Computed values

According to r²SCAN, Ca4Cd3ZnHf8O24 (space group P-1) has a magnetization M of 0.00 μ_B/atom. At the r²SCAN+U level, Cu₃ScO₆ (space group Ia3̄, #206) shows a magnetization M of 0.00 μ_B/atom. At the r²SCAN level, AgNpO₄ (space group Pbcm, #57) shows a magnetization M of 0.00 μ_B/atom. According to r²SCAN+rVV10, ThSe₂ (thorium diselenide) (space group P3̄m1, #164) has a magnetization M of 0.00 μ_B/atom.